At the r²SCAN+rVV10 level, single-layer GeS with the SnS-type structure (relaxed from a polar initial structure) (remark: not checked against measurements) shows a shortest Ge–S bond length for 5-coordinate Ge of 2.41 Å and a longest Ge–S bond length (5-fold coordinated Ge) of 3.48 Å.